DFT results

## β-trisilicon tetranitride (P6_3/m), carbon on the nitrogen site (C_N), Wyckoff 2c N site on the 3-fold axis, charge state +1, off-centre C, phonon–carrier scattering neglected, nd = 1×10²⁰ cm⁻³
HSE06 (partly with r2SCAN force constants) + T-matrix and Boltzmann transport results
remark: the same calculation in r2SCAN missed its lab check on dopants that give free carriers; the defect's scattering is probably a little low; this method makes the pure crystal's conductivity far too high
average inverse relaxation time for phonon-defect scattering at 2 THz (force-constant change ΔK only): 0.28 ns⁻¹
average inverse relaxation time for phonon-defect scattering at 3 THz (force-constant change ΔK only): 3.0 ns⁻¹
average inverse relaxation time for phonon-defect scattering at 4 THz (force-constant change ΔK only): 4.3 ns⁻¹
average inverse relaxation time for phonon-defect scattering at 6 THz (force-constant change ΔK only): 50 ns⁻¹
average inverse relaxation time for phonon-defect scattering at 8 THz (force-constant change ΔK only): 80 ns⁻¹
average inverse relaxation time for phonon-defect scattering at 12 THz (force-constant change ΔK only): 96 ns⁻¹

## boron monoarsenide (BAs) (F-43m), relaxed [100] tensile loading at a fixed hydrostatic pressure of 8 GPa, with the pressurized crystal as the stress and strain reference
r2SCAN results
remark: on a k-mesh that may miss the band edges
calculated E_gap (tensile strain = 0%): 1.31 eV
calculated E_gap (tensile strain = 1%): 1.22 eV
calculated E_gap (tensile strain = 2.5%): 1.08 eV
calculated E_gap (tensile strain = 5%): 0.87 eV
calculated E_gap (tensile strain = 7.5%): 0.68 eV
calculated E_gap (tensile strain = 10%): 0.50 eV

## wurtzite cadmium(II) selenide (P6_3mc), iridium on the cadmium site (Ir_Cd)
DD-RSH-CAM results
remark: spin-orbit coupling matters here, and is left out; less sure for a partly filled d or f shell; a charge may not be stable
(2+/+) charge transition level above the VBM: 0.28 eV
(2+/+) charge transition level below the CBM: 1.82 eV

## N2O adsorbed on aminated monoclinic HfO2 (001) with surface densities of 3.8 bridging NH2 and 3.8 bridging OH per nm², non-dissociative adsorption, θ = 0.95 nm⁻²
r2SCAN+rVV10 results
remark: the surface is metastable, as it has a lower form
deformation energy of the surface: 0.03 eV
deformation energy of the adsorbate: 0.00 eV
adsorbate-surface interaction energy relative to the deformed fragments: -0.42 eV
nonlocal dispersion component of E_ads: -0.19 eV
zero-point vibrational energy difference upon adsorption: 0.02 eV
highest harmonic vibrational frequency of the adsorbate: 2351 1/cm

## monoclinic arsenic(III) telluride, gold in an interstitial position (Au_i), μ_Au − μ_Au(elemental) = 0 eV
r2SCAN+rVV10 with HSE06 band edges results
remark: a lower state may be missing; not checked against measurements
energy of formation for net charge +3 with the electron chemical potential at the VBM: 0.55 eV
energy of formation for net charge +1 with the electron chemical potential at the VBM: 0.42 eV
energy of formation for net charge 0 with the electron chemical potential at the VBM: 1.18 eV

## palladium at the coincidence-lattice interface of molybdenum (110) with the titanium-terminated (111) face of TiN, solute replacing the most compressed Mo atom, one per 0.98 nm², 14:13 surface-cell coincidence, 0.8° rotation, strain on TiN 0.2% and -2.7%
r2SCAN results
remark: not checked against measurements; an idealized interface, with no sites tried inside the TiN
impurity segregation energy with respect to the substitutional position in bulk Mo (negative = attractive): 0.04 eV

## a Si dangling bond (backed by three O) near the interface of SiO2 on Si(001), 3.1 Å into the amorphous SiO2 from interface 1, total charge 0, reaction: Si• + HCl → Si-Cl + H
LC-ωPBE results
remark: one path at one site in one model; not checked against measurements
energy barrier from the initial state to the transition state: 0.72 eV
reverse activation energy: 1.09 eV
energy of the final state relative to the initial state: -0.37 eV

## Ge4Se3S (P-1), Ir on Ge's site, an ordered alloy, on the 2i site with 1 S + 2 Se neighbours at a mean 2.53 Å
DD-RSH-CAM results
maximum stable charge state, q_max: 1 e

## decomposition of adsorbed SiH2I2 to adsorbed SiHI2 and adsorbed H on silicon-terminated tetragonal WSi2(112) with 14.5 extra silicon atoms preadsorbed per square nanometer, in-plane cell area 1.24 nm²
harmonic transition-state theory on r2SCAN+rVV10//rev-vdW-DF2 results
remark: the same calculation in rev-vdW-DF2 missed its lab check on clean surfaces' barriers; the surface itself rearranges; the layer rearranges into a lower form than its reference; the search may have missed a lower arrangement of the layer
log₁₀ of the surface reaction probability per collision from the gas phase at 300 °C: -0.4

## gallium(III) phosphide (GaP), silver on the gallium site (Ag_Ga), total magnetic moment 2 μB for q = 0 and 1 μB for q = -1
r2SCAN results
remark: the spin is unsure; this method missed its lab check
(0/-) charge transition level above the VBM: 0.34 eV
(0/-) charge transition level below the CBM: 1.51 eV

## bare GaSb(110), neutral B atom on Ga's site, A = 1.58 nm² per surface cell
rev-vdW-DF2//r2SCAN+rVV10 results
remark: r2SCAN+rVV10 missed its lab check
E(top layer) − E(layer 6): 0.11 eV
segregation energy from the 6th to the 2nd atomic layer, negative if favorable: -0.04 eV
segregation energy from the 6th to the 3rd atomic layer, negative if favorable: -0.08 eV
segregation energy from the sixth to the fourth atomic layer, negative if favourable: -0.01 eV

## initial complex of SiHCl2CH3 with Al(CH3)3 on the gas-phase ligand-exchange pathway to SiHCl(CH3)2 + Al(CH3)2Cl, spin singlet
ωB97X-D3(BJ) results
S − S(separated reactants) at 298 K and 1 bar: -161.1 J/(mol K)
sum of Hirshfeld charges on the atoms of the first reactant: 0.20 e

## hexagonal lanthanum(III) oxide, zinc in an interstitial position (Zn_i)
r2SCAN with HSE06 band edges results
remark: r2SCAN misplaces the host's 4f levels; a lower state may be missing; the host's gap may be too narrow
(3-/4-) charge transition level below the CBM: 0.42 eV

## initially bare Nb(110), after adsorbing 9.8 N per nm², 0.92 nm² cell
r2SCAN+rVV10 results
remark: a rebuilt layer, which a real surface needn't reach; from a provisional projection
bond-averaged N–Nb ICOHP for added N with 6-fold Nb coordination and at least one bonded Nb more than 0.6 Å above it: -3.46 eV
average N-Nb bond order (ICOBI) for added N bonded to 6 Nb (at least one of them more than 0.6 Å above the N): 0.47

## the reaction Si3H8* → SiH3SiH2SiH2* + H* on Si-terminated NbSi2(10-12) precovered with 3.9 N(CH3)2 per nm², 1.53 nm² cell
harmonic transition-state theory on r2SCAN+rVV10//rev-vdW-DF2 results
remark: the same calculation in rev-vdW-DF2 missed its lab check on clean surfaces' barriers; the surface itself rearranges; the layer rearranges into a higher form than its reference, and a lower one may exist; any barrier to entering the layer is left out
log10 of the probability of reaction per impinging gas molecule at 300 °C, provided the layer does not block it: -1.7

## wurtzite AlN (P63mc), interstitial N next to interstitial N, charge +1, spin 1/2, about C1 symmetry, nucleus: N with 1 N at 1.39 Å and 3 Al at 1.88 to 1.97 Å, 2.38 Å from the atom with the most spin
r2SCAN on HSE06 geometries results
¹⁴N NQCC: 5.29 MHz
∫(ρ↑ − ρ↓) dV over the atom's Voronoi cell: 0.058 electrons

## surface reaction HCOOH(ads) → COOH(ads) + H(ads) on Rh(111) precovered with 1.9 ethylcyclopentadienyl groups per nm², in-plane cell area 1.57 nm²
optB88-vdW//rev-vdW-DF2 results
remark: the same calculation in rev-vdW-DF2 missed its lab check on clean surfaces' barriers
activation energy (Ea) relative to the adsorbed reactant state: 0.48 eV
reverse barrier referenced to the products adsorbed separately: 1.09 eV

## a-Al2O3/a-In3GaZn2O8 stack, O atom (bonded to 1 Zn at 1.88 Å, 1 Ga at 1.92 Å and 1 In at 2.05 Å; 1.7 Å from the defect's centre; 5.9 Å into the amorphous In3GaZn2O8 from the interface) at an O vacancy (charge +2; 6.8 Å into the amorphous In3GaZn2O8 from the interface) in a stack
r2SCAN ΔSCF on HSE06 geometries results
remark: atoms' shifts narrowly missed their lab check; one small model of the interface; includes a wider rearrangement of the stack; an unsure alignment
O 1s CLS vs. the same atom with the defect absent: -0.27 eV

## clean GaAs(110), reaction TiCl4 → TiCl3* + Cl* (dissociative adsorption), A = 1.35 nm² per surface cell
transition-state theory on HSE06-D3(BJ)//r2SCAN+rVV10 results
remark: r2SCAN+rVV10 missed its lab check on barriers
log10 of the rate constant in s⁻¹ from the adsorbed state at 100 °C: 11.0
log10 of the rate constant in s⁻¹ from the adsorbed state at 200 °C: 11.4
log10 of the rate constant in s⁻¹ from the adsorbed state at 300 °C: 11.6
log10 of the rate constant in s⁻¹ from the adsorbed state at 400 °C: 11.8

## wolfram (W) (Pm-3n), P–vacancy complex, preferred of the inequivalent W sites, P surrounded by 10 W, including vacancy formation, P from PH3 with evolution of H2
r2SCAN results
remark: not checked against measurements
solution energy E_sol excluding zero-point energy: 1.06 eV
solution energy E_sol including zero-point energy: 0.86 eV

## reaction Ti(N(CH3)2)2Cl2* → Ti(N(CH3)2)Cl2* + N(CH3)2* on Al-terminated γ-TiAl(110) precovered with 6.6 H per nm², in-plane cell area 1.37 nm²
rev-vdW-DF2 results
remark: this method missed its lab check on clean surfaces' barriers; the layer rearranges into a lower form than its reference; counts from the reactant's rearranged layer
activation energy (Ea) relative to the adsorbed reactant state: 0.82 eV

## alpha-quartz silicon dioxide (P3_221), sulfur–hydrogen complex (S_O–H_i), global-minimum configuration found for each charge state
HSE06 results
remark: not checked against measurements
lowest of the three principal elastic dipole components, charge -1, Fermi level pinned to the VBM (positive = lattice dilation): 4.5 eV
middle eigenvalue of the elastic dipole tensor, charge state -1, EF at the valence band maximum (positive for lattice expansion): 6.8 eV
P1 in the -1 charge state for EF = Ev (elastic dipole principal values ordered P1 ≥ P2 ≥ P3, positive for dilatation of the crystal): 9.6 eV

## reaction SiHCl3* → SiHCl2* + Cl* on Si-terminated IrSi(011) (axes b < a < c) precovered with 3.8 PF3 per nm², in-plane cell area 1.57 nm²
RPBE//rev-vdW-DF2 results
remark: a lower path, on which other bonds change too, may exist; the reactant is unbound in this method, so this means little
activation energy (Ea) relative to the adsorbed reactant state: 2.20 eV

## clean Mo(110) surface, surface Mo atom (bonded to H and 10 Mo; level with the adsorbate-free surface's top heavy atom; one of 4 alike) beside reacted SiH3(NEt2) (split into C4H11NSi (on Mo) and 2 × H (on Mo)), surface coverage 0.89 nm⁻²
RPBE ΔSCF on r2SCAN+rVV10 geometries results
remark: its lab check passed, but had no case like this; other products may be lower
binding energy of the Mo 3d5/2 photoemission line (zero at the Fermi level, calibrated using one measured line): 227.69 eV
Mo 3d5/2 CLS relative to the substrate component: -0.21 eV